According to r2SCAN with spin-orbit coupling, Be2PoTe [P3m1] has an overall single-axis fraction of the CBM spin texture (r2SCAN) of 48 % and a r2SCAN VBM valley splitting of 0.000 meV.

According to r2SCAN with spin-orbit coupling, sulvanite Cu3NbTe4 [P-43m] has an overall single-axis fraction of the CBM spin texture (r2SCAN) of 33 % and a r2SCAN VBM valley splitting of 0.000 meV.